In2Ga2AsSb3 (R3m) was studied in HSE03, where its electronic density of states near the Fermi level (within about 0.2 eV) equals 0.042 states/eV per atom.